{"formula": "AlCuBi2S5", "sg": "Cmc2_1, no. 36", "xc": "HSE06 hybrid DFT", "computed direct band gap [eV]": 1.71, "computed band gap in the presence of spin-orbit coupling [eV]": 1.15, "computed minimum vertical band gap in the presence of SOC [eV]": 1.23}
{"formula": "C5H6CdCl3N3O2", "sg": "C2/c", "xc": "HSE06 hybrid DFT", "computed direct band gap [eV]": 3.37, "computed band gap in the presence of spin-orbit coupling [eV]": 3.37}
{"formula": "Fe3(PO4)2·4H2O", "sg": "P21/c", "xc": "HSE06 hybrid DFT", "computed direct band gap [eV]": 4.15}
{"formula": "PdSr3Si2", "sg": "P2_1/c, no. 14", "xc": "r2SCAN meta-GGA", "computed direct band gap [eV]": 0.18}
{"formula": "C8H11N5O3", "sg": "P-1, no. 2", "xc": "HSE06 hybrid DFT", "computed direct band gap [eV]": 4.24, "computed band gap in the presence of spin-orbit coupling [eV]": 4.22}
{"formula": "Sc2Se3", "sg": "R-3m", "experiment": "Sc2Se3 (Fddd): band gap = 2.13 eV", "xc": "HSE06 hybrid DFT", "computed direct band gap [eV]": 2.72, "computed band gap in the presence of spin-orbit coupling [eV]": 1.92}
{"formula": "Rb2UO2Cl4·2H2O", "sg": "P-1", "xc": "HSE06 hybrid DFT", "computed direct band gap [eV]": 4.27, "computed band gap in the presence of spin-orbit coupling [eV]": 3.94, "computed minimum vertical band gap in the presence of SOC [eV]": 3.97}
{"formula": "BN2S2OF7", "sg": "P2_1/m, no. 11", "xc": "HSE06 hybrid DFT", "computed direct band gap [eV]": 7.54, "computed band gap in the presence of spin-orbit coupling [eV]": 7.52}